Simulation summary

Calculations on C15 ZrFe2 (Fd-3m, No. 227) with HSE06+D3 yield a magnetic moment per atom of 1.31 Bohr magnetons per atom. In experiments on it, the saturation moment per atom is 1.03 μB (MgCu2 type).
With MS2, we obtain for scacchite (MnCl2) (R-3m, No. 166) (remark: in its own antiferromagnetic order) a magnetic moment per atom of 0.00 Bohr magnetons per atom.
With revPBE+D3, we obtain for Pd2HfIn (Fm-3m) a magnetic moment per atom of 0.00 Bohr magnetons per atom.
Calculations on CeRu2Si2 (I4/mmm) with PBEsol (remark: in its own antiferromagnetic order) yield a magnetic moment per atom of 0.00 Bohr magnetons per atom.